Simulation summary

TiIn3N4 [#221]
functional: DFT-LDA
remark: doubtful: the cell and its end members may not have kept one structure
TiN–InN mixing energy (Fm-3m endmembers as reference): 252.3 meV/atom